CsLaY$_2$F$_{10}$ [I4/mmm] was studied in r2SCAN+rVV10, where its bulk modulus equals 94 GPa.
Within r2SCAN+rVV10, Sr2La2Bi3 [I213] is found to have a bulk modulus of 42 GPa.
Within r2SCAN+rVV10, barium trifluoromethanesulfonate (BaC$_2$S$_2$O$_6$F$_6$) [C2/c] is found to have a bulk modulus of 16 GPa.
Within DFT-r2SCAN, Ca$_5$Ag$_2$Sn$_4$ [Pbam] is found to have a bulk modulus of 41 GPa.
Within DFT-r2SCAN, Pb6Sc7Hf8N12 [P-31m] is found to have a bulk modulus of 84 GPa.
Within DFT-r2SCAN, Fe$_2$Pd$_7$ [C2/m] is found to have a bulk modulus of 180 GPa.
Within DFT-r2SCAN, Sc$_2$AlN [C2/c] is found to have a bulk modulus of 110 GPa.
Within r2SCAN+U, Ac$_2$Mg$_2$O$_5$ [Ima2] is found to have a bulk modulus of 127 GPa.